Calculations on MnSnTi2O6 (R3) with SCAN yield a net moment of 0.50 μB/atom.
With PBE+SOC, we obtain for TaZrHf<sub>2</sub>Si<sub>4</sub> (Pmmm) (P = 12 GPa) a density of states within about 0.2 eV of the Fermi level of 0.493 states/eV per atom.
Calculations on ZnPdMg<sub>2</sub> (P4/mmm) (uniaxial [110] strain of -1%) with DFT (PBE) yield a density of states within about 0.2 eV of the Fermi level of 0.300 states/eV per atom, an energy relative to the unstrained cell of 0.506 meV/atom and a uniaxial stress, positive in tension of -1.188 GPa.
With DFT (PBEsol), we obtain for LiSbHf<sub>2</sub>O<sub>6</sub> (I-42m) (P = 4 GPa) a volume of 12.3 Å³/atom.